Calculated properties

Within BEEF-vdW, ordered Sn0.5Ge0.25Si0.25 (I212121, No. 24) is found to have a theoretical gap between filled and empty levels of 0.000 eV.
Within PBEsol, Si substituting for As (site 2 of 3) in In5PAs3Sb (C2) (1 in 9) is found to have a theoretical gap between filled and empty levels of 0.000 eV.
Within WC, a neutral missing Au atom in K2AuAgO4 (Amm2, No. 38) (32-site supercell) is found to have a theoretical gap between filled and empty levels of 0.000 eV.
Within PBEsol, Se-site Cl (next to 1 Si and 1 Sn) in SnGe2SiSe8 (P2, No. 3) (on 1 of 16 sublattice sites) is found to have a theoretical gap between filled and empty levels of 0.027 eV.
Cu-site B in stannite Cu2ZnGeTe4 (on 1 of 8 sublattice sites) was studied in HSE06, where its theoretical gap between filled and empty levels equals 0.000 eV.
A neutral Ga interstitial in In5GaAs3Sb3 (Cm, No. 8) (36-site supercell) was studied in PBEsol, where its theoretical gap between filled and empty levels equals 0.000 eV.
Sb-site Ge in SbTeSe (C2/m, No. 12) (on 1 of 12 sublattice sites) was studied in r2SCAN, where its theoretical gap between filled and empty levels equals 0.000 eV.
Neutral P on the Al site (next to 3 As and 1 P) in GaAl3P2As2 (R3m, No. 160) (32-site supercell) was studied in r2SCAN, where its theoretical gap between filled and empty levels equals 0.000 eV.
Sn-site In in Pb3SnSe2Te2 (P4mm, No. 99) (on 1 of 4 sublattice sites) was studied in rVV10, where its theoretical gap between filled and empty levels equals 0.000 eV.
Within PBEsol, S-site Sb (next to 3 Cd and 1 Hg) in Cd5HgS2Se4 (P3, No. 143) (dopant: Sb, 8.33%) is found to have a theoretical gap between filled and empty levels of 0.000 eV.
In-site Sn (next to 3 P and 1 Sb) in In3GaP2Sb2 (P3m1, No. 156) (dopant: Sn, 8.33%) was studied in r2SCAN (remark: doubtful: the moment doesn't fit the electron count, so bands are partly filled on this k-mesh), where its theoretical gap between filled and empty levels equals 0.000 eV.
S-site As (site 5 of 6) in NaP2SbS6 (P21, No. 4) (on 1 of 24 sublattice sites) was studied in HSE06, where its theoretical gap between filled and empty levels equals 1.590 eV, its net spin moment of the cell equals 1 μB and its largest spin moment on one atom equals 0.381 μB.